DFT results

TiTaSb (#139), +3.6% shear, axes [001] and [110] by DFT-r2SCAN (remark: without LO-TO splitting) → highest phonon wavenumber at q = 0 (without LO–TO splitting) 246 cm^-1